Computed values

compound & symmetry & theory & remark & mixing enthalpy with respect to Cmmm Nb$_{2}$TiVO$_{8}$ and Cmmm Nb$_{2}$TiVS$_{8}$ [meV atom⁻¹] \\
\hline
Nb$_{2}$TiVS$_{5}$O$_{3}$ & Cm, #8 & HSE06 & doubtful: it includes the strain energy of another functional's geometry & 6.837 \\